Simulation summary

Crystal & System & Theory & Remark & Base-10 logarithm of the reaction rate in s⁻¹ per unoccupied site, starting from the gaseous reactant at 1 Torr and 250 °C & Base-10 logarithm of the reaction rate in s⁻¹ per unoccupied site, starting from the gaseous reactant at 1 Torr and 600 °C & log₁₀[k(25 °C)/s⁻¹] for reaction from the adsorbed complex & log₁₀[k(250 °C)/s⁻¹] for reaction from the adsorbed complex & log₁₀[k(600 °C)/s⁻¹] for reaction from the adsorbed complex \\
\hline
α-cristobalite SiO2(101) surface with 4.9 single silanols/nm² & etch step (*O)3Si(NH2) + H2O(g) → (*O)3Si(OH) + NH3(g) (H2O replacing NH2), in-plane cell area of 1.63 nm² & transition-state theory on HSE06-D3(BJ)//r2SCAN+rVV10 & r2SCAN+rVV10 missed its lab check on barriers & -5.1 & -1.9 & -10.9 & -0.4 & 5.2 \\